Calculated properties

Task: estimate the GGA-PBEsol result for TiO2 in Fd-3m, No. 227 (-2.25% biaxial strain in (110), no Poisson relaxation).
Answer: mean distance to the closest neighbouring atom 1.779 angstrom, min. O–1NN distance 1.777 angstrom and maximum distance from O to its first-shell neighbors 1.782 angstrom